DFT results

LaFe2Ga intermetallic (P63/mmc) by optPBE-vdW => DOS within ~0.2 eV of EF 0.954 states/eV per atom, spin polarization ratio near the Fermi energy -28.24 %, maximum spin magnetic moment on a single atom 1.518 μ_B